Relaxed structures from a DFT study of Ar at the Σ17 (410)[001] symmetric tilt grain boundary in fcc Cu

They can include metastable forms and reference structures, such as a clean host or a free molecule. Learned potentials proposed many of the starting structures, and made any amorphous part.

A slab (Cu162), relaxed in r2SCAN with the first 27 atoms held:
162
Lattice="5.3635 -7.3714 0 5.3635 7.3714 0 0 0 35.94" pbc="T T F"
Cu 3.577 -2.036 16.774
Cu 7.152 -2.036 16.774
Cu 5.364 5.335 16.774
Cu 1.789 -0.191 17.088
Cu 5.364 -0.191 17.088
Cu 8.94 -0.191 17.088
Cu 5.364 -5.777 17.466
Cu 3.577 1.594 17.466
Cu 7.152 1.594 17.466
Cu 3.577 -4.198 18.611
Cu 7.152 -4.198 18.611
Cu 1.789 -2.352 18.621
Cu 5.364 -2.352 18.621
Cu 8.94 -2.352 18.621
Cu 3.577 -0.542 18.62
Cu 7.152 -0.542 18.62
Cu 5.364 3.173 18.611
Cu 5.364 6.829 18.62
Cu 5.364 -5.769 19.77
Cu 3.577 1.602 19.77
Cu 7.152 1.602 19.77
Cu 1.789 -0.186 20.148
Cu 5.364 -0.186 20.148
Cu 8.94 -0.186 20.148
Cu 3.577 -2.028 20.471
Cu 7.152 -2.028 20.471
Cu 5.364 5.343 20.471
Cu 5.373 -6.665 6.485
Cu 3.597 0.709 6.493
Cu 7.151 0.711 6.492
Cu 1.802 2.387 6.883
Cu 5.373 2.408 6.873
Cu 8.944 2.388 6.883
Cu 3.582 4.12 7.275
Cu 7.163 4.121 7.275
Cu 5.373 5.84 7.628
Cu 3.578 -1.514 7.653
Cu 7.172 -1.511 7.655
Cu 1.79 0.188 8.04
Cu 8.956 0.19 8.042
Cu 5.374 0.192 8.057
Cu 5.373 -5.372 8.521
Cu 3.578 1.985 8.541
Cu 7.169 1.985 8.541
Cu 3.618 -3.641 8.933
Cu 7.128 -3.639 8.932
Cu 5.374 3.724 8.963
Cu 5.374 -1.939 9.345
Cu 1.806 -1.924 9.37
Cu 8.945 -1.923 9.37
Cu 3.59 -0.194 9.808
Cu 7.156 -0.195 9.809
Cu 5.375 7.17 9.809
Cu 1.793 1.534 10.247
Cu 8.955 1.533 10.247
Cu 5.373 1.541 10.252
Cu 5.375 -4.101 10.67
Cu 3.579 3.271 10.686
Cu 7.169 3.271 10.686
Cu 3.592 -2.371 11.107
Cu 7.157 -2.371 11.106
Cu 5.374 4.999 11.112
Cu 1.799 -0.638 11.541
Cu 5.372 -0.636 11.542
Cu 8.946 -0.637 11.543
Cu 5.372 -6.272 11.991
Cu 3.583 1.102 11.988
Cu 7.159 1.103 11.99
Cu 3.587 -4.54 12.422
Cu 7.154 -4.54 12.422
Cu 5.371 2.834 12.427
Cu 5.37 -2.813 12.841
Cu 3.58 4.56 12.842
Cu 7.16 4.559 12.842
Cu 3.582 -1.081 13.272
Cu 7.155 -1.08 13.272
Cu 5.369 6.29 13.272
Cu 1.792 0.661 13.715
Cu 5.367 0.662 13.717
Cu 8.944 0.661 13.716
Cu 5.367 -4.962 14.175
Cu 3.578 2.412 14.174
Cu 7.157 2.41 14.174
Cu 3.58 -3.241 14.591
Cu 7.153 -3.241 14.59
Cu 5.367 4.132 14.592
Cu 1.792 -1.539 15.007
Cu 5.366 -1.539 15.006
Cu 8.941 -1.539 15.007
Cu 5.366 -7.167 15.417
Cu 3.578 0.206 15.416
Cu 7.153 0.205 15.417
Cu 1.79 2.017 15.879
Cu 5.365 2.016 15.876
Cu 8.941 2.018 15.879
Cu 5.366 -3.648 16.422
Cu 3.577 3.723 16.418
Cu 7.153 3.723 16.419
Cu 5.364 -3.642 20.824
Cu 3.576 3.73 20.821
Cu 7.152 3.73 20.821
Cu 1.788 2.025 21.356
Cu 5.365 2.024 21.356
Cu 8.941 2.025 21.356
Cu 5.364 -7.157 21.819
Cu 3.576 0.213 21.819
Cu 7.154 0.213 21.82
Cu 1.788 -1.532 22.236
Cu 5.365 -1.532 22.234
Cu 8.941 -1.532 22.235
Cu 3.575 -3.234 22.651
Cu 7.153 -3.234 22.651
Cu 5.364 4.136 22.651
Cu 5.365 -4.951 23.068
Cu 3.578 2.419 23.062
Cu 7.152 2.42 23.061
Cu 1.79 0.674 23.515
Cu 5.366 0.67 23.516
Cu 8.942 0.673 23.516
Cu 3.576 -1.072 23.967
Cu 7.157 -1.073 23.967
Cu 5.367 6.3 23.966
Cu 5.368 -2.803 24.401
Cu 3.584 4.565 24.405
Cu 7.152 4.565 24.405
Cu 3.577 -4.528 24.82
Cu 7.16 -4.528 24.818
Cu 5.369 2.841 24.821
Cu 5.369 -6.254 25.25
Cu 3.581 1.118 25.242
Cu 7.158 1.118 25.242
Cu 1.79 -0.623 25.692
Cu 5.37 -0.624 25.688
Cu 8.95 -0.624 25.692
Cu 3.573 -2.367 26.139
Cu 7.168 -2.367 26.138
Cu 5.37 5.013 26.141
Cu 5.37 -4.088 26.564
Cu 3.585 3.287 26.58
Cu 7.154 3.287 26.579
Cu 1.791 1.573 26.99
Cu 5.37 1.562 26.989
Cu 8.947 1.572 26.99
Cu 3.573 -0.179 27.4
Cu 7.166 -0.178 27.4
Cu 5.369 7.21 27.412
Cu 5.369 -1.927 27.834
Cu 1.788 -1.961 27.901
Cu 8.95 -1.961 27.901
Cu 3.541 -3.697 28.345
Cu 7.197 -3.697 28.345
Cu 5.37 3.696 28.324
Cu 5.369 -5.391 28.739
Cu 3.598 1.953 28.689
Cu 7.141 1.954 28.69
Cu 1.807 0.249 29.08
Cu 5.369 0.242 29.09
Cu 8.932 0.249 29.082
Cu 3.592 -1.468 29.478
Cu 7.146 -1.468 29.478
Cu 5.369 5.945 29.461
Cu 5.369 -3.172 29.865

A slab (ArCu162), relaxed in r2SCAN with the first 27 atoms held:
163
Lattice="5.3635 -7.3714 0 5.3635 7.3714 0 0 0 35.94" pbc="T T F"
Cu 3.577 -2.036 16.774
Cu 7.152 -2.036 16.774
Cu 5.364 5.335 16.774
Cu 1.789 -0.191 17.088
Cu 5.364 -0.191 17.088
Cu 8.94 -0.191 17.088
Cu 5.364 -5.777 17.466
Cu 3.577 1.594 17.466
Cu 7.152 1.594 17.466
Cu 3.577 -4.198 18.611
Cu 7.152 -4.198 18.611
Cu 1.789 -2.352 18.621
Cu 5.364 -2.352 18.621
Cu 8.94 -2.352 18.621
Cu 3.577 -0.542 18.62
Cu 7.152 -0.542 18.62
Cu 5.364 3.173 18.611
Cu 5.364 6.829 18.62
Cu 5.364 -5.769 19.77
Cu 3.577 1.602 19.77
Cu 7.152 1.602 19.77
Cu 1.789 -0.186 20.148
Cu 5.364 -0.186 20.148
Cu 8.94 -0.186 20.148
Cu 3.577 -2.028 20.471
Cu 7.152 -2.028 20.471
Cu 5.364 5.343 20.471
Cu 5.374 -6.651 6.474
Cu 3.586 0.721 6.474
Cu 7.162 0.721 6.474
Cu 1.798 2.408 6.862
Cu 5.374 2.408 6.862
Cu 8.95 2.408 6.862
Cu 5.373 -3.243 7.257
Cu 3.586 4.128 7.257
Cu 7.161 4.128 7.257
Cu 3.586 -1.518 7.618
Cu 7.162 -1.518 7.618
Cu 5.374 5.854 7.618
Cu 1.798 0.188 8.033
Cu 5.374 0.188 8.033
Cu 8.949 0.188 8.033
Cu 5.374 -5.395 8.531
Cu 3.586 1.976 8.531
Cu 7.161 1.976 8.531
Cu 3.586 -3.641 8.948
Cu 7.162 -3.641 8.948
Cu 5.374 3.73 8.948
Cu 1.799 -1.917 9.367
Cu 5.375 -1.917 9.367
Cu 8.951 -1.917 9.367
Cu 3.586 -0.196 9.806
Cu 7.162 -0.196 9.806
Cu 5.374 7.176 9.806
Cu 1.798 1.533 10.245
Cu 5.374 1.533 10.245
Cu 8.949 1.533 10.245
Cu 5.374 -4.102 10.679
Cu 3.586 3.27 10.679
Cu 7.162 3.269 10.679
Cu 3.586 -2.369 11.111
Cu 7.161 -2.369 11.111
Cu 5.374 5.002 11.111
Cu 1.796 -0.636 11.544
Cu 5.372 -0.636 11.544
Cu 8.948 -0.636 11.544
Cu 5.371 -6.271 11.99
Cu 3.583 1.101 11.99
Cu 7.159 1.101 11.99
Cu 3.583 -4.54 12.421
Cu 7.158 -4.54 12.421
Cu 5.371 2.831 12.421
Cu 5.369 -2.813 12.842
Cu 3.581 4.559 12.842
Cu 7.157 4.559 12.842
Cu 3.58 -1.081 13.274
Cu 7.156 -1.081 13.274
Cu 5.368 6.29 13.274
Cu 1.792 0.662 13.716
Cu 5.367 0.662 13.716
Cu 8.943 0.662 13.716
Cu 5.367 -4.96 14.172
Cu 3.58 2.411 14.172
Cu 7.155 2.411 14.172
Cu 3.579 -3.241 14.591
Cu 7.154 -3.241 14.59
Cu 5.366 4.131 14.59
Cu 1.791 -1.538 15.008
Cu 5.366 -1.538 15.008
Cu 8.942 -1.538 15.007
Cu 5.366 -7.165 15.417
Cu 3.578 0.206 15.417
Cu 7.154 0.206 15.417
Cu 1.79 2.018 15.879
Cu 5.365 2.017 15.878
Cu 8.941 2.018 15.879
Cu 5.365 -3.649 16.42
Cu 3.577 3.723 16.419
Cu 7.153 3.723 16.42
Cu 5.364 -3.642 20.821
Cu 3.576 3.729 20.822
Cu 7.152 3.73 20.821
Cu 1.789 2.025 21.355
Cu 5.365 2.025 21.355
Cu 8.94 2.025 21.355
Cu 5.365 -7.158 21.819
Cu 3.577 0.213 21.819
Cu 7.152 0.213 21.819
Cu 1.789 -1.532 22.236
Cu 5.365 -1.532 22.236
Cu 8.94 -1.532 22.236
Cu 3.576 -3.234 22.648
Cu 7.152 -3.233 22.648
Cu 5.364 4.138 22.648
Cu 5.365 -4.95 23.063
Cu 3.577 2.42 23.064
Cu 7.153 2.421 23.063
Cu 1.791 0.674 23.514
Cu 5.366 0.674 23.513
Cu 8.942 0.674 23.514
Cu 3.579 -1.072 23.967
Cu 7.155 -1.072 23.967
Cu 5.367 6.3 23.967
Cu 5.368 -2.804 24.403
Cu 3.58 4.567 24.403
Cu 7.156 4.567 24.403
Cu 3.581 -4.525 24.815
Cu 7.158 -4.525 24.815
Cu 5.369 2.846 24.815
Cu 5.37 -6.252 25.242
Cu 3.582 1.117 25.245
Cu 7.157 1.119 25.242
Cu 1.795 -0.624 25.691
Cu 5.369 -0.624 25.691
Cu 8.945 -0.624 25.691
Cu 3.582 -2.36 26.14
Cu 7.158 -2.36 26.14
Cu 5.37 5.011 26.14
Cu 5.371 -4.079 26.572
Cu 3.582 3.292 26.573
Cu 7.157 3.293 26.572
Cu 1.794 1.575 26.98
Cu 5.369 1.575 26.98
Cu 8.945 1.575 26.979
Cu 3.582 -0.18 27.402
Cu 7.157 -0.177 27.395
Cu 5.369 7.195 27.395
Cu 1.795 -1.969 27.903
Cu 5.368 -1.969 27.903
Cu 8.945 -1.97 27.901
Cu 3.582 -3.678 28.318
Cu 7.157 -3.678 28.323
Cu 5.37 3.693 28.323
Cu 5.368 -5.401 28.677
Cu 3.581 1.968 28.679
Cu 7.158 1.97 28.677
Cu 1.791 0.257 29.067
Cu 5.372 0.257 29.067
Cu 8.945 0.256 29.067
Cu 3.581 -1.429 29.465
Cu 7.158 -1.43 29.453
Cu 5.368 5.941 29.453
Ar 3.565 -2.294 32.39

A slab (ArCu162), relaxed in r2SCAN with the first 27 atoms held:
163
Lattice="5.3635 -7.3714 0 5.3635 7.3714 0 0 0 35.94" pbc="T T F"
Cu 3.577 -2.036 16.774
Cu 7.152 -2.036 16.774
Cu 5.364 5.335 16.774
Cu 1.789 -0.191 17.088
Cu 5.364 -0.191 17.088
Cu 8.94 -0.191 17.088
Cu 5.364 -5.777 17.466
Cu 3.577 1.594 17.466
Cu 7.152 1.594 17.466
Cu 3.577 -4.198 18.611
Cu 7.152 -4.198 18.611
Cu 1.789 -2.352 18.621
Cu 5.364 -2.352 18.621
Cu 8.94 -2.352 18.621
Cu 3.577 -0.542 18.62
Cu 7.152 -0.542 18.62
Cu 5.364 3.173 18.611
Cu 5.364 6.829 18.62
Cu 5.364 -5.769 19.77
Cu 3.577 1.602 19.77
Cu 7.152 1.602 19.77
Cu 1.789 -0.186 20.148
Cu 5.364 -0.186 20.148
Cu 8.94 -0.186 20.148
Cu 3.577 -2.028 20.471
Cu 7.152 -2.028 20.471
Cu 5.364 5.343 20.471
Ar 5.111 -1.856 3.804
Cu 5.374 -6.651 6.473
Cu 3.586 0.72 6.473
Cu 7.162 0.72 6.474
Cu 1.798 2.408 6.861
Cu 5.374 2.408 6.862
Cu 8.949 2.408 6.861
Cu 5.373 -3.244 7.256
Cu 3.586 4.128 7.257
Cu 7.161 4.128 7.257
Cu 3.585 -1.518 7.621
Cu 7.163 -1.518 7.62
Cu 5.374 5.853 7.618
Cu 1.798 0.188 8.033
Cu 5.373 0.188 8.034
Cu 8.949 0.188 8.033
Cu 5.373 -5.395 8.531
Cu 3.586 1.976 8.531
Cu 7.161 1.976 8.531
Cu 3.586 -3.642 8.948
Cu 7.162 -3.642 8.948
Cu 5.374 3.729 8.948
Cu 1.799 -1.917 9.368
Cu 5.375 -1.917 9.367
Cu 8.951 -1.917 9.368
Cu 3.586 -0.196 9.807
Cu 7.162 -0.196 9.806
Cu 5.374 7.175 9.806
Cu 1.798 1.533 10.245
Cu 5.374 1.533 10.246
Cu 8.949 1.533 10.245
Cu 5.374 -4.102 10.679
Cu 3.586 3.269 10.679
Cu 7.162 3.269 10.679
Cu 3.586 -2.37 11.111
Cu 7.161 -2.37 11.111
Cu 5.373 5.002 11.111
Cu 1.796 -0.637 11.544
Cu 5.372 -0.637 11.544
Cu 8.948 -0.637 11.544
Cu 5.371 -6.271 11.99
Cu 3.583 1.1 11.99
Cu 7.158 1.1 11.99
Cu 3.583 -4.54 12.421
Cu 7.158 -4.54 12.421
Cu 5.37 2.831 12.421
Cu 5.369 -2.813 12.842
Cu 3.581 4.558 12.842
Cu 7.157 4.558 12.842
Cu 3.58 -1.081 13.274
Cu 7.156 -1.081 13.274
Cu 5.368 6.29 13.274
Cu 1.792 0.662 13.716
Cu 5.367 0.662 13.716
Cu 8.943 0.662 13.716
Cu 5.367 -4.96 14.172
Cu 3.58 2.411 14.172
Cu 7.155 2.411 14.172
Cu 3.579 -3.241 14.591
Cu 7.154 -3.241 14.591
Cu 5.366 4.13 14.591
Cu 1.791 -1.539 15.008
Cu 5.366 -1.539 15.008
Cu 8.942 -1.539 15.007
Cu 5.366 -7.165 15.417
Cu 3.578 0.206 15.417
Cu 7.154 0.206 15.417
Cu 1.79 2.017 15.879
Cu 5.365 2.017 15.878
Cu 8.941 2.018 15.879
Cu 5.365 -3.649 16.42
Cu 3.577 3.722 16.42
Cu 7.153 3.723 16.42
Cu 5.364 -3.642 20.821
Cu 3.576 3.729 20.821
Cu 7.152 3.73 20.821
Cu 1.789 2.025 21.355
Cu 5.365 2.025 21.355
Cu 8.94 2.025 21.355
Cu 5.365 -7.158 21.819
Cu 3.577 0.213 21.819
Cu 7.153 0.213 21.819
Cu 1.789 -1.532 22.236
Cu 5.365 -1.532 22.236
Cu 8.94 -1.532 22.236
Cu 3.576 -3.234 22.648
Cu 7.152 -3.234 22.648
Cu 5.364 4.138 22.648
Cu 5.365 -4.95 23.063
Cu 3.577 2.421 23.063
Cu 7.153 2.421 23.063
Cu 1.791 0.673 23.514
Cu 5.366 0.673 23.514
Cu 8.942 0.673 23.514
Cu 3.579 -1.072 23.967
Cu 7.155 -1.072 23.967
Cu 5.367 6.299 23.967
Cu 5.368 -2.804 24.403
Cu 3.58 4.567 24.403
Cu 7.156 4.567 24.403
Cu 3.582 -4.525 24.815
Cu 7.157 -4.525 24.815
Cu 5.369 2.846 24.815
Cu 5.37 -6.253 25.242
Cu 3.582 1.118 25.242
Cu 7.157 1.118 25.242
Cu 1.794 -0.625 25.691
Cu 5.37 -0.625 25.691
Cu 8.945 -0.625 25.691
Cu 3.582 -2.361 26.14
Cu 7.158 -2.361 26.14
Cu 5.37 5.011 26.14
Cu 5.37 -4.079 26.572
Cu 3.582 3.292 26.572
Cu 7.158 3.292 26.572
Cu 1.794 1.574 26.98
Cu 5.369 1.574 26.98
Cu 8.945 1.574 26.98
Cu 3.582 -0.177 27.396
Cu 7.157 -0.177 27.396
Cu 5.37 7.194 27.396
Cu 1.794 -1.97 27.902
Cu 5.369 -1.97 27.902
Cu 8.945 -1.97 27.902
Cu 3.582 -3.679 28.322
Cu 7.158 -3.679 28.322
Cu 5.37 3.693 28.322
Cu 5.369 -5.403 28.678
Cu 3.581 1.968 28.678
Cu 7.157 1.969 28.678
Cu 1.794 0.255 29.067
Cu 5.37 0.255 29.067
Cu 8.945 0.255 29.067
Cu 3.581 -1.431 29.455
Cu 7.157 -1.431 29.455
Cu 5.369 5.94 29.455

A slab (ArCu162), relaxed in r2SCAN with the first 27 atoms held:
163
Lattice="5.3635 -7.3714 0 5.3635 7.3714 0 0 0 35.94" pbc="T T F"
Cu 3.577 -2.036 16.774
Cu 7.152 -2.036 16.774
Cu 5.364 5.335 16.774
Cu 1.789 -0.191 17.088
Cu 5.364 -0.191 17.088
Cu 8.94 -0.191 17.088
Cu 5.364 -5.777 17.466
Cu 3.577 1.594 17.466
Cu 7.152 1.594 17.466
Cu 3.577 -4.198 18.611
Cu 7.152 -4.198 18.611
Cu 1.789 -2.352 18.621
Cu 5.364 -2.352 18.621
Cu 8.94 -2.352 18.621
Cu 3.577 -0.542 18.62
Cu 7.152 -0.542 18.62
Cu 5.364 3.173 18.611
Cu 5.364 6.829 18.62
Cu 5.364 -5.769 19.77
Cu 3.577 1.602 19.77
Cu 7.152 1.602 19.77
Cu 1.789 -0.186 20.148
Cu 5.364 -0.186 20.148
Cu 8.94 -0.186 20.148
Cu 3.577 -2.028 20.471
Cu 7.152 -2.028 20.471
Cu 5.364 5.343 20.471
Cu 5.374 -6.651 6.474
Cu 3.586 0.721 6.474
Cu 7.162 0.721 6.474
Cu 1.798 2.408 6.862
Cu 5.374 2.408 6.862
Cu 8.95 2.408 6.862
Cu 5.374 -3.243 7.257
Cu 3.586 4.128 7.257
Cu 7.161 4.128 7.257
Cu 3.586 -1.518 7.618
Cu 7.162 -1.518 7.618
Cu 5.374 5.854 7.618
Cu 1.798 0.188 8.033
Cu 5.374 0.188 8.033
Cu 8.949 0.188 8.033
Cu 5.374 -5.395 8.531
Cu 3.586 1.976 8.531
Cu 7.161 1.976 8.531
Cu 3.586 -3.642 8.948
Cu 7.162 -3.642 8.948
Cu 5.374 3.73 8.948
Cu 1.799 -1.917 9.367
Cu 5.375 -1.917 9.367
Cu 8.951 -1.917 9.367
Cu 3.586 -0.196 9.806
Cu 7.162 -0.196 9.806
Cu 5.374 7.176 9.806
Cu 1.798 1.533 10.245
Cu 5.374 1.533 10.245
Cu 8.949 1.533 10.245
Cu 5.374 -4.102 10.679
Cu 3.586 3.269 10.679
Cu 7.162 3.269 10.679
Cu 3.586 -2.37 11.111
Cu 7.161 -2.37 11.111
Cu 5.374 5.002 11.111
Cu 1.796 -0.636 11.544
Cu 5.372 -0.636 11.544
Cu 8.948 -0.636 11.544
Cu 5.371 -6.271 11.99
Cu 3.583 1.101 11.99
Cu 7.158 1.101 11.99
Cu 3.583 -4.54 12.421
Cu 7.158 -4.54 12.421
Cu 5.37 2.831 12.421
Cu 5.369 -2.813 12.842
Cu 3.581 4.559 12.842
Cu 7.157 4.559 12.842
Cu 3.58 -1.081 13.274
Cu 7.156 -1.081 13.274
Cu 5.368 6.29 13.274
Cu 1.792 0.662 13.716
Cu 5.367 0.662 13.716
Cu 8.943 0.662 13.716
Cu 5.367 -4.96 14.172
Cu 3.58 2.411 14.172
Cu 7.155 2.411 14.172
Cu 3.579 -3.241 14.591
Cu 7.154 -3.241 14.591
Cu 5.366 4.131 14.59
Cu 1.791 -1.539 15.008
Cu 5.366 -1.539 15.008
Cu 8.942 -1.539 15.008
Cu 5.366 -7.165 15.417
Cu 3.578 0.206 15.417
Cu 7.154 0.206 15.417
Cu 1.79 2.017 15.879
Cu 5.365 2.017 15.878
Cu 8.941 2.018 15.879
Cu 5.365 -3.649 16.42
Cu 3.577 3.722 16.42
Cu 7.153 3.723 16.42
Cu 5.364 -3.642 20.821
Cu 3.576 3.729 20.821
Cu 7.152 3.73 20.821
Cu 1.789 2.025 21.355
Cu 5.365 2.025 21.355
Cu 8.94 2.025 21.355
Cu 5.365 -7.158 21.819
Cu 3.577 0.213 21.819
Cu 7.152 0.213 21.819
Cu 1.789 -1.532 22.236
Cu 5.365 -1.532 22.236
Cu 8.94 -1.532 22.236
Cu 3.576 -3.234 22.648
Cu 7.152 -3.234 22.648
Cu 5.364 4.138 22.648
Cu 5.365 -4.951 23.063
Cu 3.577 2.421 23.063
Cu 7.153 2.421 23.063
Cu 1.79 0.673 23.514
Cu 5.366 0.673 23.514
Cu 8.942 0.673 23.514
Cu 3.579 -1.072 23.967
Cu 7.155 -1.072 23.967
Cu 5.367 6.299 23.967
Cu 5.368 -2.805 24.403
Cu 3.58 4.567 24.403
Cu 7.156 4.567 24.403
Cu 3.581 -4.526 24.816
Cu 7.157 -4.526 24.815
Cu 5.369 2.846 24.815
Cu 5.369 -6.253 25.242
Cu 3.581 1.118 25.242
Cu 7.157 1.118 25.243
Cu 1.794 -0.625 25.691
Cu 5.37 -0.624 25.691
Cu 8.945 -0.624 25.691
Cu 3.582 -2.361 26.14
Cu 7.158 -2.36 26.14
Cu 5.37 5.011 26.14
Cu 5.37 -4.079 26.573
Cu 3.583 3.292 26.572
Cu 7.157 3.292 26.572
Cu 1.793 1.574 26.98
Cu 5.369 1.574 26.98
Cu 8.944 1.574 26.981
Cu 3.582 -0.178 27.397
Cu 7.157 -0.178 27.397
Cu 5.369 7.194 27.397
Cu 1.793 -1.97 27.903
Cu 5.369 -1.97 27.902
Cu 8.945 -1.97 27.903
Cu 3.581 -3.678 28.321
Cu 7.159 -3.678 28.32
Cu 5.369 3.693 28.322
Cu 5.368 -5.404 28.678
Cu 3.581 1.968 28.678
Cu 7.157 1.968 28.678
Cu 1.794 0.254 29.067
Cu 5.37 0.254 29.068
Cu 8.945 0.255 29.068
Cu 3.581 -1.432 29.455
Cu 7.157 -1.432 29.456
Cu 5.369 5.94 29.456
Ar 5.842 -4.198 32.129

A slab (ArCu162), relaxed in r2SCAN with the first 27 atoms held:
163
Lattice="5.3635 -7.3714 0 5.3635 7.3714 0 0 0 35.94" pbc="T T F"
Cu 3.577 -2.036 16.774
Cu 7.152 -2.036 16.774
Cu 5.364 5.335 16.774
Cu 1.789 -0.191 17.088
Cu 5.364 -0.191 17.088
Cu 8.94 -0.191 17.088
Cu 5.364 -5.777 17.466
Cu 3.577 1.594 17.466
Cu 7.152 1.594 17.466
Cu 3.577 -4.198 18.611
Cu 7.152 -4.198 18.611
Cu 1.789 -2.352 18.621
Cu 5.364 -2.352 18.621
Cu 8.94 -2.352 18.621
Cu 3.577 -0.542 18.62
Cu 7.152 -0.542 18.62
Cu 5.364 3.173 18.611
Cu 5.364 6.829 18.62
Cu 5.364 -5.769 19.77
Cu 3.577 1.602 19.77
Cu 7.152 1.602 19.77
Cu 1.789 -0.186 20.148
Cu 5.364 -0.186 20.148
Cu 8.94 -0.186 20.148
Cu 3.577 -2.028 20.471
Cu 7.152 -2.028 20.471
Cu 5.364 5.343 20.471
Cu 5.374 -6.651 6.474
Cu 3.586 0.72 6.474
Cu 7.162 0.72 6.474
Cu 1.798 2.408 6.862
Cu 5.374 2.408 6.862
Cu 8.95 2.408 6.862
Cu 5.373 -3.244 7.257
Cu 3.586 4.128 7.257
Cu 7.161 4.128 7.257
Cu 3.586 -1.518 7.619
Cu 7.162 -1.518 7.619
Cu 5.374 5.854 7.619
Cu 1.798 0.188 8.033
Cu 5.374 0.188 8.033
Cu 8.949 0.188 8.033
Cu 5.374 -5.395 8.531
Cu 3.586 1.976 8.531
Cu 7.161 1.976 8.531
Cu 3.586 -3.642 8.948
Cu 7.162 -3.642 8.948
Cu 5.374 3.73 8.948
Cu 1.799 -1.917 9.367
Cu 5.375 -1.917 9.367
Cu 8.951 -1.917 9.367
Cu 3.586 -0.196 9.806
Cu 7.162 -0.196 9.806
Cu 5.374 7.175 9.806
Cu 1.798 1.533 10.245
Cu 5.374 1.533 10.245
Cu 8.949 1.533 10.245
Cu 5.374 -4.102 10.679
Cu 3.586 3.269 10.679
Cu 7.162 3.269 10.679
Cu 3.586 -2.37 11.111
Cu 7.161 -2.37 11.111
Cu 5.374 5.002 11.111
Cu 1.796 -0.636 11.544
Cu 5.372 -0.636 11.544
Cu 8.948 -0.636 11.544
Cu 5.371 -6.271 11.99
Cu 3.583 1.101 11.99
Cu 7.159 1.101 11.99
Cu 3.583 -4.54 12.421
Cu 7.158 -4.54 12.421
Cu 5.37 2.831 12.421
Cu 5.369 -2.813 12.842
Cu 3.581 4.559 12.842
Cu 7.157 4.559 12.842
Cu 3.58 -1.081 13.274
Cu 7.156 -1.081 13.274
Cu 5.368 6.29 13.274
Cu 1.792 0.662 13.716
Cu 5.367 0.662 13.716
Cu 8.943 0.662 13.716
Cu 5.367 -4.96 14.172
Cu 3.58 2.411 14.172
Cu 7.155 2.411 14.172
Cu 3.579 -3.241 14.591
Cu 7.154 -3.241 14.591
Cu 5.366 4.131 14.59
Cu 1.791 -1.539 15.008
Cu 5.366 -1.539 15.008
Cu 8.942 -1.539 15.008
Cu 5.366 -7.165 15.417
Cu 3.578 0.206 15.417
Cu 7.154 0.206 15.417
Cu 1.79 2.017 15.879
Cu 5.365 2.017 15.878
Cu 8.941 2.018 15.879
Cu 5.365 -3.649 16.42
Cu 3.577 3.722 16.419
Cu 7.153 3.723 16.42
Cu 5.364 -3.642 20.821
Cu 3.576 3.73 20.821
Cu 7.152 3.73 20.821
Cu 1.789 2.025 21.355
Cu 5.365 2.025 21.355
Cu 8.941 2.025 21.355
Cu 5.365 -7.158 21.819
Cu 3.577 0.213 21.819
Cu 7.152 0.213 21.819
Cu 1.789 -1.532 22.236
Cu 5.365 -1.532 22.236
Cu 8.94 -1.532 22.236
Cu 3.577 -3.233 22.648
Cu 7.152 -3.233 22.648
Cu 5.364 4.138 22.648
Cu 5.365 -4.95 23.063
Cu 3.577 2.421 23.063
Cu 7.153 2.421 23.063
Cu 1.791 0.674 23.514
Cu 5.366 0.674 23.514
Cu 8.942 0.674 23.514
Cu 3.579 -1.072 23.967
Cu 7.155 -1.072 23.967
Cu 5.367 6.3 23.967
Cu 5.368 -2.804 24.403
Cu 3.581 4.568 24.403
Cu 7.156 4.568 24.403
Cu 3.582 -4.525 24.815
Cu 7.157 -4.525 24.815
Cu 5.369 2.847 24.815
Cu 5.37 -6.252 25.242
Cu 3.582 1.119 25.242
Cu 7.158 1.119 25.243
Cu 1.794 -0.624 25.691
Cu 5.37 -0.623 25.69
Cu 8.946 -0.624 25.691
Cu 3.582 -2.36 26.14
Cu 7.158 -2.36 26.14
Cu 5.37 5.012 26.14
Cu 5.37 -4.078 26.573
Cu 3.583 3.293 26.572
Cu 7.158 3.293 26.572
Cu 1.794 1.575 26.98
Cu 5.37 1.575 26.98
Cu 8.945 1.575 26.98
Cu 3.582 -0.177 27.397
Cu 7.157 -0.177 27.397
Cu 5.369 7.195 27.397
Cu 1.793 -1.969 27.903
Cu 5.369 -1.969 27.901
Cu 8.945 -1.969 27.903
Cu 3.581 -3.677 28.32
Cu 7.159 -3.677 28.32
Cu 5.37 3.693 28.322
Cu 5.369 -5.402 28.678
Cu 3.581 1.969 28.678
Cu 7.157 1.969 28.678
Cu 1.794 0.256 29.068
Cu 5.37 0.256 29.067
Cu 8.946 0.256 29.068
Cu 3.581 -1.43 29.455
Cu 7.157 -1.43 29.456
Cu 5.369 5.941 29.456
Ar 5.508 -3.851 32.136
